With r2SCAN, we obtain for an As dangling-bond defect (two As–Ga back bonds, one As–In) after F addition, in the interfacial region of Al2O3 on In0.5Ga0.5As(110) (depth 0.6 Å in In0.5Ga0.5As from interface 1, upper In0.5Ga0.5As(110)/Al2O3 interface) (remark: one site in one model; shallow levels aren't counted; a lower structure may be missing; the passivant doesn't stay bonded at the defect; the defect moves or rebonds away from this site) a defect charge q stable over the whole In0.5Ga0.5As bandgap of -2 e.
With r2SCAN on HSE06 geometries, we obtain for the V_O-Ti_Hf complex in monoclinic HfO2 (charge -2, spin 1, on the O site with 4 Hf at a mean 2.20 Å, about C1 symmetry, nucleus: O with 2 Hf at 1.98 to 2.04 Å and 1 Ti at 2.17 Å, 2.17 Å from the atom with the most spin) a Voronoi spin population of the atom of 0.033 electrons.
With r2SCAN with semicore states, we obtain for an O atom (bonded to 2 In and 1 Zn at 1.86 to 2.15 Å) in low-density amorphous InGaZnO4 (5.53 g/cm³) (defect-free, melt-quenched sample 5) (remark: such values missed their lab check; a learned potential made the glass) a ¹⁷O quadrupole coupling constant (C_Q) of 4.86 MHz.
Calculations on GaN (wurtzite), B content 4.17% of cation sites ((0001)-oriented film at -2% biaxial strain, single Ga46B2N48 special quasirandom structure) with PBEsol (remark: not checked against measurements) yield an electromechanical coupling coefficient k_t² of 0.6 %.
With ωB97M-V//ωB97X-D3(BJ), we obtain for the gas-phase reaction HN(CH3)2 + Si(OCH3)(OSiH3)3 → CH3OH + Si(OSiH3)3(N(CH3)2) (second reactant: a molecular model of a methoxy group; surface modeled: silica) (remark: not checked against measurements) a ΔH_rxn at 298 K of 44.0 kJ/mol, a reaction Gibbs free energy (T = 100 °C, p = 1 bar) of 48.3 kJ/mol, a reaction Gibbs free energy (T = 200 °C, p = 1 bar) of 49.0 kJ/mol, a reaction Gibbs free energy (T = 300 °C, p = 1 bar) of 49.6 kJ/mol and a reaction Gibbs free energy (T = 400 °C, p = 1 bar) of 50.1 kJ/mol.
With TASK on r2SCAN geometries, we obtain for S-doped InAs (F-43m, 2.8×10²⁰ cm⁻³, 1.56% of As sites substituted) (periodic dopant array, charge state q = 0, cell fixed to the undoped r2SCAN+rVV10 lattice, no SOC) (remark: not checked against measurements) a carrier group velocity at the Fermi surface divided by that of the pristine host band, corrected for the array's zone folding of 0.97, a Fermi-surface spectral weight of the unfolded band of 96 %, a S-derived fraction of the band at the Fermi level EF of 2.3 % and a projection of the pristine host band onto the atom the dopant replaces, at the Fermi surface of 0.7 %.
Calculations on CH3* on Mo(110) with detailed balance with unit sticking on RPBE//rev-vdW-DF2 (remark: the same calculation in rev-vdW-DF2 missed its lab check on binding energies) yield a log10 k_des(200 °C) in s⁻¹ of -4.3, a log10 k_des(300 °C) in s⁻¹ of -0.7 and a log10 k_des(400 °C) in s⁻¹ of 1.9.
Calculations on C_Ga at the (111) CTB in GaAs (space group F-43m, #216) (rotation twin, q = +1) with r2SCAN (VASP) (remark: not checked against measurements; uncertain by about 0.005 eV from the potential step across the fault) yield a dopant segregation energy at the site closest to the fault plane, taken from the side of the polar fault with the lower dopant energy, negative values meaning segregation is favored of 0.030 eV and a minimum segregation energy over sites near the planar fault, for the side of the polar fault on which the defect has the lower energy, negative if bound to the fault of -0.036 eV.
Calculations on the reaction Ru(tmm)(CO)3 → Ru(tmm)(CO)2* + CO* (Ru(tmm)(CO)3 = tricarbonyl(trimethylenemethane)ruthenium) at a full inhibitor layer of aniline (bound by aniline → aniline*; 1.8 per nm²) on pristine Pt(111) (cell footprint 1.67 nm²) with rev-vdW-DF2//r2SCAN+rVV10 (remark: not checked against measurements; the inhibitors move aside, over an unknown barrier; the top may be a constrained point on the way into the layer) yield a TS energy relative to separated reactants of 0.03 eV and a ΔETS, inhibited minus uninhibited surface, each at its best site of 3.02 eV.
Calculations on gaseous CrS2 (name: chromium disulfide) with ωB97X-D3(BJ) yield an ω_harm (mode 1 of 3, numbered by increasing wavenumber) of 104 cm⁻¹, an ω_harm (mode 2 of 3, numbered by increasing wavenumber) of 294 cm⁻¹ and an ω_harm (mode 3 of 3, numbered by increasing wavenumber) of 396 cm⁻¹.
With harmonic transition-state theory on optB88-vdW//rev-vdW-DF2, we obtain for the reaction TaNBr* → TaN* + Br* on N-terminated ε-TaN(10-11) (remark: the same calculation in rev-vdW-DF2 missed its lab check on barriers) a log₁₀ of the forward rate constant kf (s⁻¹) at 200 °C of 9.1, a log₁₀ of the forward rate constant kf (s⁻¹) at 300 °C of 9.7, a log₁₀ of the forward rate constant kf (s⁻¹) at 400 °C of 10.1 and a log10 of the site-normalized backward rate constant in s⁻¹ at unit coverages, 300 °C of 9.6.
Calculations on an isolated pair of neutral Si and Mo atoms (lowest electronic state found, classical scattering by the repulsive part of the potential, by centre-of-mass energy) with scalar-relativistic PBE0 (remark: not checked against measurements) yield a momentum-transfer cross section at 100 eV of 3.75 Å², a momentum-transfer cross section at 300 eV of 2.25 Å², a momentum-transfer cross section at 1000 eV of 1.10 Å² and a momentum-transfer cross section at 3000 eV of 0.525 Å².
With r2SCAN, we obtain for the V_N–C complex in ZrN (space group Fm-3m, #225) (C coordinated by 6 Zr) (remark: rough, from a coarse k-mesh) a defect relaxation volume of 2.1 Å³.
Calculations on the reaction MoO2Cl2 → MoO2Cl* + Cl* at a full inhibitor layer of trimethoxy(propyl)silane (bound by Si(nPr)(OMe)3 → SiC5H13O2* + CH3O*; 1.3 per nm²), less one molecule per cell, on pristine C54-TiSi2(001) (cell footprint 1.57 nm²) with r2SCAN+rVV10 (remark: not checked against measurements; other bonds change too; the inhibitors move aside, over an unknown barrier; the slab has a lower form) yield a reaction energy with the products still adsorbed, referenced to the separated reactants of -6.21 eV.
Calculations on an isolated system of one neutral vanadium atom and one neutral barium atom (lowest-lying state found, measured from the free-atom dissociation limit) with scalar-relativistic r2SCAN (remark: not checked against measurements) yield an interaction energy ΔE_int at 0.3 Å of 8043.7 eV, an interaction energy ΔE_int at 0.35 Å of 5438.4 eV, an interaction energy ΔE_int at 0.4 Å of 3837.5 eV, an interaction energy ΔE_int at 0.45 Å of 2774.8 eV, an interaction energy ΔE_int at 0.5 Å of 2007.5 eV and an interaction energy ΔE_int at 0.6 Å of 1086.1 eV.
Calculations on Al at the Σ7 (321)[-111] symmetric tilt grain boundary in fcc Cu (substituting on the most compressed Cu site, one solute atom per 0.96 nm²) with r2SCAN (remark: this method missed its lab check) yield a solute segregation energy, referenced to a substitutional site in bulk Cu (negative values favour segregation) of 0.08 eV.
Calculations on a single Ru adatom on bare TiN(100) (unreacted with the surface) with PBEsol (remark: the same calculation in r2SCAN+rVV10 missed its lab check) yield an adatom binding energy Eb, free-atom reference (positive = bound) of 4.56 eV.
Calculations on the gas-phase dissociative ionization e⁻ + Ta(OMe)5 → Ta(OMe)4 + OCH3⁺ (rearranged) + 2 e⁻ with PBE0-D3(BJ)//ωB97X-D3(BJ) (remark: not checked against measurements) yield a 0 K thermochemical limit for the reaction of 11.61 eV.
With PBEsol on HSE06 geometries, we obtain for a vacancy of Ge next to interstitial F in zinc-blende SiGe (space group F-43m) (an ordered alloy, charge -2, spin 1/2, about Cs symmetry, nucleus: F with 1 Si at 1.62 Å, part of the defect, 2.77 Å from the atom with the most spin) a Voronoi spin population of the atom of 0.017 electrons.
Calculations on a C atom (in CO; bonded to O, and to Al of the surface) of the adsorbed product of the step Ru(dmbd)(CO)3 → Ru(dmbd)(CO)2* + CO* (dmbd = 2,3-dimethylbutadiene) on bare Al(111) surface (coverage 0.91 × 10¹⁴ cm⁻²) with r2SCAN ΔSCF on r2SCAN+rVV10 geometries (remark: not checked against measurements; the product may have lower forms) yield a C 1s CLS with the bare-surface work function added, vs. gaseous Ru(dmbd)(CO)3 (C site bonded to O and Ru) of -3.21 eV, an initial-state part of the C 1s shift (relative to C bonded to O and Ru in gaseous Ru(dmbd)(CO)3, after adding the adsorbate-free surface's work function) of 0.30 eV and a final-state (screening) part of the C 1s shift (relative to C bonded to O and Ru in gaseous Ru(dmbd)(CO)3, after adding the adsorbate-free surface's work function) of -3.51 eV.
With CCSD(T)//ωB97X-D3(BJ), we obtain for the gas-phase dissociative electron attachment e⁻ + InCpMe → InCp⁻ (rearranged) + CH3 (remark: not checked against measurements) a 0 K thermochemical limit for the reaction of 0.38 eV.
Calculations on the gas-phase dissociative electron attachment e⁻ + Si(iPr)Cl2 → SiCl2 + iPr⁻ with ωB97M-V//ωB97X-D3(BJ) (remark: not checked against measurements) yield a 0 K thermochemical limit for the reaction of 1.90 eV.
With HSE06, we obtain for a vacant O site near the interface of SiO2 on the (001) surface of Si0.5Ge0.5 strained to Si (a-SiO2 side, 2.1 Å from interface 2, site with 2 Si nearest neighbors) (remark: one site in one model; one charge is only metastable; the defect moves or rebonds away from this site; this method missed its lab check; includes rebonding) a vertical transition level relative to the valence band maximum of Si0.5Ge0.5, q = +1 → 0 of 0.41 eV, a reorganisation energy released in charge state 0 after vertical charge transition from +1 of 1.99 eV and a configuration-coordinate difference ΔQ between the +1 and 0 charge states of 12.9 amu^½ Å.
With PBE0-D3(BJ)//ωB97X-D3(BJ), we obtain for gas-phase Br⁺ formation via e⁻ + BeBr → Be + Br⁺ + 2e⁻ (remark: not checked against measurements) a 0 K thermochemical limit for the reaction of 15.18 eV.